4H-SiC, defect pair of a nitrogen atom occupying a carbon lattice site and an oxygen atom occupying a carbon lattice site, hexagonal and quasi-cubic C sites, net spin 0 μB at charge +1 and 1 μB at charge 0, metastable configuration at charge +1 by HISS (remark: one charge is never the lowest (negative U); this method missed its lab check) → transition level above valence band (+1/0) 3.25 eV, transition level below conduction band (+1/0) 0.43 eV